First-principles data

crystal; space group; method; result
Sc(HPO4)(H2PO4)·H2O; P2_1/c; r2SCAN; "mean atoms-in-molecules (AIM) charge on Sc 2.22 e; mean atoms-in-molecules (AIM) charge on H 0.65 e; mean atoms-in-molecules (AIM) charge on P 3.89 e; mean atoms-in-molecules (AIM) charge on O -1.47 e"
CaCo2P2; I4/mmm; r2SCAN; "mean atoms-in-molecules (AIM) charge on Ca 1.38 e; mean atoms-in-molecules (AIM) charge on Co 0.06 e; mean atoms-in-molecules (AIM) charge on P -0.75 e"
magnesium nickel fluoride (MgNiF4); Cmmm; r2SCAN+U; "mean atoms-in-molecules (AIM) charge on Mg 1.80 e; mean atoms-in-molecules (AIM) charge on Ni 1.51 e; mean atoms-in-molecules (AIM) charge on F -0.83 e"
copper scandium selenide (CuSc6Se5); C2/m; r2SCAN; "mean atoms-in-molecules (AIM) charge on Cu -2.17 e; mean atoms-in-molecules (AIM) charge on Sc 1.59 e; mean atoms-in-molecules (AIM) charge on Se -1.48 e"
silver plutonium bromide (AgPuBr4); C2/m; r2SCAN+rVV10; "mean atoms-in-molecules (AIM) charge on Ag 0.51 e; mean atoms-in-molecules (AIM) charge on Pu 1.90 e; mean atoms-in-molecules (AIM) charge on Br -0.60 e"
calcium copper iridium oxide (Ca2CuIrO6); C2/m; r2SCAN+U; "mean atoms-in-molecules (AIM) charge on Ca 1.62 e; mean atoms-in-molecules (AIM) charge on Cu 1.26 e; mean atoms-in-molecules (AIM) charge on Ir 2.25 e; mean atoms-in-molecules (AIM) charge on O -1.12 e"
La-Pd-Pt-In compound LaPdPtIn; R3m; r2SCAN; "mean atoms-in-molecules (AIM) charge on La 1.60 e; mean atoms-in-molecules (AIM) charge on Pd -0.79 e; mean atoms-in-molecules (AIM) charge on Pt -1.28 e; mean atoms-in-molecules (AIM) charge on In 0.46 e"
Re2Ce2Si2C; C2/m; r2SCAN; "mean atoms-in-molecules (AIM) charge on Ce 1.51 e; mean atoms-in-molecules (AIM) charge on Re -0.37 e; mean atoms-in-molecules (AIM) charge on Si -0.44 e; mean atoms-in-molecules (AIM) charge on C -1.41 e"
La-Mg-Zn compound La2MgZn5; Cmcm; r2SCAN; "mean atoms-in-molecules (AIM) charge on La 1.24 e; mean atoms-in-molecules (AIM) charge on Mg 0.88 e; mean atoms-in-molecules (AIM) charge on Zn -0.67 e"
ZnCe6Si2S14; P3; r2SCAN; "mean atoms-in-molecules (AIM) charge on Ce 1.92 e; mean atoms-in-molecules (AIM) charge on Zn 0.97 e; mean atoms-in-molecules (AIM) charge on Si 2.71 e; mean atoms-in-molecules (AIM) charge on S -1.28 e"
rubidium holmium telluride (RbHoTe2); R-3m; r2SCAN+rVV10; "mean atoms-in-molecules (AIM) charge on Rb 0.77 e; mean atoms-in-molecules (AIM) charge on Ho 1.81 e; mean atoms-in-molecules (AIM) charge on Te -1.29 e"
Y-Cu-Al compound Y2CuAl3; P3m1; r2SCAN; "mean atoms-in-molecules (AIM) charge on Y 1.54 e; mean atoms-in-molecules (AIM) charge on Cu -1.48 e; mean atoms-in-molecules (AIM) charge on Al -0.53 e"